Simulation summary

We ran r2SCAN meta-GGA on a zirconium-for-calcium substitution (Zr_Ca) in CaF2 (Fm-3m) (1 in 8) and found that its cell length a is 5.439 Å, its doped-site bond distance d_avg, averaged over the 8 nearest neighbours is 2.357 Å and its change in cell volume per atom is -0.040 %.
We ran DFT (PBEsol) on a gallium-for-aluminum substitution (Ga_Al) in CrPt2Al (P4/mmm) (12.5% Ga) and found that its cell length a is 3.959 Å, its c lattice constant is 3.637 Å, its doped-site bond distance d_avg, averaged over the 12 nearest neighbours is 2.734 Å and its change in cell volume per atom is 0.189 %.
We ran r2SCAN meta-GGA on a lanthanum-for-magnesium substitution (La_Mg) in MgCd3Zn2O6 (Pm) (1 in 4) and found that its cell length a is 5.904 Å, its b is 3.422 Å, its c lattice constant is 8.473 Å, its doped-site bond distance d_avg, averaged over the 4 nearest neighbours is 2.297 Å and its change in cell volume per atom is 2.556 %.
When a tungsten-for-hafnium substitution (W_Hf) in Ca2HfIr3 (P63/mmc) (25% W) is calculated with r2SCAN meta-GGA, the cell length a is 5.676 Å, the c lattice constant is 8.135 Å, the doped-site bond distance d_avg, averaged over the 6 nearest neighbours is 2.590 Å and the change in cell volume per atom is -1.446 %.
When RuZnSn4 (I4/mcm) is calculated with r2SCAN meta-GGA, the cell length a is 6.779 Å and the c lattice constant is 10.93 Å.
We ran r2SCAN meta-GGA on a rhenium-for-scandium substitution (Re_Sc) in rock salt ScSe (1 in 16) and found that its cell length a is 5.494 Å, its doped-site bond distance d_avg, averaged over the 6 nearest neighbours is 2.570 Å and its change in cell volume per atom is 1.778 %.
When an aluminum-for-cadmium substitution (Al_Cd) (site 3 of 3) in Cd3HgZn4S8 (Pm) (1 in 6) is calculated with r2SCAN meta-GGA, the cell length a is 6.901 Å, the b is 3.944 Å, the c lattice constant is 13.24 Å, the doped-site bond distance d_avg, averaged over the 4 nearest neighbours is 2.272 Å and the change in cell volume per atom is -0.809 %.
We ran r2SCAN meta-GGA on MoRh2 (P21/m) and found that its cell length a is 2.744 Å, its b is 4.363 Å, its c lattice constant is 7.236 Å, its mass density is 11.79 g/cm^3, its average nearest-neighbour interatomic distance is 2.690 Å and its mean Mo–neighbor distance (12 nearest neighbors) is 2.716 Å.
We ran r2SCAN meta-GGA on ZrNb5Ir2 (P-4m2) and found that its cell length a is 5.182 Å, its c lattice constant is 5.198 Å, its mass density is 11.18 g/cm^3, its average nearest-neighbour interatomic distance is 2.660 Å and its mean Nb–neighbor distance (14 nearest neighbors) is 3.014 Å.
We ran rVV10 on a rhenium-for-lead substitution (Re_Pb) in beta-PbO (1 in 16) and found that its cell length a is 5.887 Å, its b is 5.776 Å, its c lattice constant is 4.698 Å, its doped-site bond distance d_avg, averaged over the 4 nearest neighbours is 1.970 Å and its change in cell volume per atom is -0.047 %.
We ran r2SCAN meta-GGA on S substituting for P (next to 1 Al, 2 Ga and 1 In) in InGa4Al3P8 (P-42m) (1 in 16) and found that its cell length a is 5.545 Å, its c lattice constant is 10.95 Å, its doped-site bond distance d_avg, averaged over the 4 nearest neighbours is 2.478 Å and its change in cell volume per atom is 0.117 %.
When a titanium-for-yttrium substitution (Ti_Y) (14-fold site) in Y3CTe (Cmcm) (1 in 18) is calculated with DFT (PBEsol), the cell length a is 3.798 Å, the b is 12.34 Å, the c lattice constant is 9.461 Å, the doped-site bond distance d_avg, averaged over the 2 nearest neighbours is 2.196 Å and the change in cell volume per atom is -1.770 %.
When Sc5SeS5 (P-1) is calculated with r2SCAN meta-GGA, the cell length a is 5.249 Å, the b is 6.403 Å, the c lattice constant is 7.417 Å, the mass density is 3.568 g/cm^3, the average nearest-neighbour interatomic distance is 2.574 Å and the shortest interatomic distance d_min is 2.531 Å.
We ran r2SCAN meta-GGA on W2Ru5Ir (I4/mmm) and found that its cell length a is 5.430 Å and its c lattice constant is 7.667 Å.
When an arsenic-for-oxygen substitution (As_O) (4-fold site) in Zn3V2O8 (Cmce) (1 in 16) is calculated with DFT (PBEsol), the cell length a is 6.219 Å, the b is 11.84 Å, the c lattice constant is 8.397 Å, the doped-site bond distance d_avg, averaged over the 4 nearest neighbours is 2.417 Å and the change in cell volume per atom is 7.776 %.
We ran r2SCAN meta-GGA on K2SnSeTe (P-1) and found that its cell length a is 4.480 Å, its b is 9.202 Å and its c lattice constant is 9.788 Å.